First-principles data

r2SCAN run on cubic Co-Ti-Ga compound Co₂TiGa (Fm-3m, #225) finished: elastic stiffness C11 = 285 GPa, elastic stiffness C12 = 122 GPa, elastic stiffness C44 = 135 GPa
r2SCAN run on rhombohedral silver gold fluoride (AgAuF₆) (R-3, #148) finished: elastic stiffness C15 = -2.9 GPa